Computed values

| Crystal | Symmetry | System | Functional | Result |
|---|---|---|---|---|
| orthorhombic LuFeO3(100) surface | - | d_slab = 5.5 Å | HSE | ⟨d_NN⟩ 1.957 Å; extent of the slab's atomic coordinates along the surface normal 4.527 Å; closest atom–atom distance 1.880 Å |
| BaPtAs2O8 | C2/m | - | r²SCAN | computed widest band gap in the vicinity of the Fermi level 1.964 eV; computed electronic gap between occupied and empty levels 1.964 eV |